At the HSE06 level, Hf substituting for Zr (HfZr) in K2Li2ZrTe4 in C2, No. 5 (1 out of 4) shows a calculated largest spacing between adjacent energy levels near the Fermi level of 2.265 eV and a calculated HOMO-LUMO gap of 2.265 eV.
According to PET-MAD-S 1.6 (machine-learned potential), Mg2Hg4Se5S in P1 has a bulk elastic modulus of 48 GPa.
At the HISS level, a sheet of Ta2BSe2 in R-3m (3 layers) shows a near-Fermi-level density of states (DOS, window half-width ≈ 0.2 eV) of 0.234 states/eV per atom.
According to r2SCAN, a neutral As vacancy defect (VAs) (site 2 of 5) in InAl5As5Sb in Cm, No. 8 (supercell size: 36 atoms) has a mean radial shift ⟨Δr⟩ of the defect's first neighbours (negative if inward) of -0.232 angstrom and a maximum atomic displacement in the host lattice of 0.952 angstrom.